ordered Sc₀.₅Ga₀.₅N (No. 166) was studied in PET-OMAD-S (machine-learned potential), where its bulk elastic modulus equals 219 GPa. Within DFT-LDA, silicon is found to have a bulk elastic modulus of 94 GPa. In the lab, it shows a bulk modulus of 98.8 GPa (diamond). Pd₃Pt (No. 221) (on the lattice of Fe3Pt) was studied in SevenNet-l3i5 (machine-learned potential), where its bulk elastic modulus equals 429 GPa. Within PET-MAD-S 1.6 (machine-learned potential), Ti3Nb2Al11 (P4mm) is found to have a bulk elastic modulus of 108 GPa.